formula	symmetry	system	method	remark	isotropic hyperfine constant a(²⁹Si) [MHz]	silicon-29 dipolar hyperfine coupling constant (A∥ − A_iso)/2 [MHz]
4H-SiC	P63mc	vacancy of C next to a vacancy of Si, 4H polytype, charge 0, spin 1, on the hexagonal site of Si and the quasi-cubic site of C, about Cs symmetry, nucleus: Si with 4 C at 1.83 to 1.90 Å, 1.83 Å from the atom with the most spin, mean of 2 alike	DD-PBE0 on HSE06 geometries	the ground state is unsure; the isotropic part lacks core polarization	8.47	-0.38
α-quartz SiO2	-	oxygen interstitial next to an oxygen interstitial, charge -1, spin 1/2, about C1 symmetry, nucleus: Si with 4 O at 1.59 to 1.63 Å, 3.21 Å from the atom with the most spin	r2SCAN on HSE06 geometries	the isotropic part lacks core polarization	-0.04	-0.53
beta-Si3N4	-	carbon replacing nitrogen next to phosphorus replacing silicon, charge +1, spin 1/2, on the N site with 3 Si at a mean 1.73 Å, about Cs symmetry, nucleus: Si with 4 N at 1.73 to 1.75 Å, 3.4 Å from the atom with the most spin, mean of 2 alike	r2SCAN on HSE06 geometries	the isotropic part lacks core polarization	2.58	-0.50
Si	-	substitutional aluminum atom next to a substitutional zinc atom, charge 0, spin 1/2, about Cs symmetry, nucleus: Si with 3 Si at 2.32 to 2.37 Å and 1 Zn at 2.39 Å, with the most spin, mean of 2 alike	hybrid DFT (HSE06)	the cell is far too small for this state; the isotropic part lacks core polarization	-35.9	-17.8
zinc blende SiGe	F-43m, No. 216	carbon interstitial, an ordered alloy, charge -1, spin 1/2, about Cs symmetry, nucleus: Si with 1 C at 1.78 Å and 3 Ge at 2.37 to 2.49 Å, 3.07 Å from the atom with the most spin	PBEsol on HSE06 geometries	the isotropic part lacks core polarization	-68.4	-0.89
sinoite (Si2N2O)	-	silicon-site vacancy, charge +1, spin 1/2, about C1 symmetry, nucleus: Si with 1 O at 1.62 Å and 3 N at 1.72 to 1.73 Å, 3.42 Å from the atom with the most spin	PBEsol on HSE06 geometries	the state is in doubt; the isotropic part lacks core polarization	8.52	-0.28
zircon-type HfSiO4	-	aluminum replacing silicon, charge 0, spin 1/2, about Cs symmetry, nucleus: Si with 4 O at 1.62 to 1.63 Å, 3.29 Å from the atom with the most spin	hybrid DFT (HSE06)	a lower, rearranged state exists; the isotropic part lacks core polarization	1.57	-0.33